hydrogen interstitial close to the amorphous Al2O3/amorphous Si3N4 interface, within amorphous Al2O3, 4.6 Å off interface 1, attached to 1 O in charge state q = +1, to 1 Al in charge state q = -1 by TASK (remark: one site in one model; its depth differs with its charge; the same calculation in HSE06 missed its lab check) => +1/-1 trap level above the valence band edge of amorphous Si3N4 0.52 eV
N dangling bond (backed by two Si) with S in place of the N near the interface of SiO2 on Si3N4, in the amorphous Si3N4, 4.4 Å away from interface 1 by r2SCAN meta-GGA (remark: one site in one model; one charge is only metastable; the glass itself may hold the carrier; the same calculation in HSE06 missed its lab check) => +2/+1 trap level above the valence band edge of amorphous Si3N4 -0.43 eV, +2/0 trap level above the valence band edge of amorphous Si3N4 -0.37 eV, +1/0 trap level above the valence band edge of amorphous Si3N4 -0.31 eV